{"compound": "gamma-B(112)", "method": "r²SCAN", "E_surf [J/m^2]": 2.42}